First-principles data

Calculations on the (100) facet of rutile VO2 (9.1 Å film) with PBE (remark: doubtful) yield an E_vac − EF of 5.51 eV. Experiment gives VO2 (P21/c) a work function of 4.81 eV. Calculations on the (10-10) surface of CsZrBr3 in P63/mmc (6.9 Å film) with WC yield a near-Fermi-level density of states (DOS, window half-width ≈ 0.2 eV) of 0.517 states/eV per atom. Calculations on the (110) facet of fluorite-type NiSi2 (5.7 Å film) with PET-OMat-S (machine-learned potential) yield a surface formation energy of 1.24 J/m^2. With PET-OMat-S (machine-learned potential), we obtain for the (10-11) surface of NaIn2 in P6/mmm (11.1 Å film) a surface formation energy of 0.28 J/m^2. With LDA, we obtain for the (11-20) facet of V2MnCoSb2 in R3m (4.1 Å film) (remark: doubtful: it includes the strain energy of another functional's geometry) a surface formation energy of 2.02 J/m^2. Calculations on a neutral Cu interstitial in ThCu2Si2 in I4/mmm (25-atom cell, from the pure elements) with AM05 (remark: doubtful: it includes the strain energy of another functional's geometry) yield a defect formation energy of 2.97 eV. Calculations on the (10-10) facet of 2H-AlN (10.7 Å film) with PBE yield a CBM depth below vacuum of 2.87 eV. Experimentally, AlN (wurtzite, P63mc) has an electron affinity of 1.9 eV (298 K). Calculations on Na3AgIn2 in Fd-3m with r²SCAN yield a formation energy per atom of -0.19 eV/atom. With PBE, we obtain for cobalt on the iridium site in RuIr in R-3m (1 in 16) a ΔE_sub of 0.41 eV. With r2SCAN+D3(BJ)-ATM, we obtain for SrCuP in P63/mmc a near-Fermi-level density of states (DOS, window half-width ≈ 0.4 eV) of 0.098 states/eV per atom. With rVV10, we obtain for the (11-20) facet of MgS2 in R-3m (3.9 Å film) a VBM depth below vacuum of 5.70 eV. Calculations on ordered Sn0.125Si0.875C in F-43m with r²SCAN yield a polycrystalline Poisson's ratio ν (Hill average) of 0.174, a HV (empirical estimate) of 26.65 GPa, a longitudinal wave speed cL in a polycrystal of 10.73 km/s, an aggregate shear-wave velocity VS of 6.739 km/s and a θD from elastic constants of 993.6 K. With PBE, we obtain for a 2D sheet of AlIn2Se2S a calculated band gap Eg of 1.79 eV. With HSE06@PBE, we obtain for CdHfO3 in C2/m a calculated lowest direct bandgap of 4.266 eV. With HSE06@PBE, we obtain for a sheet of PbSnI4 in P2/m (1 layer) a VBM depth below vacuum of 6.33 eV. Calculations on a neutral As vacancy (site 1 of 2) in InAl3NAs3 in Cm (32-atom cell, from the pure elements) with PBEsol yield a defect formation energy of 2.22 eV.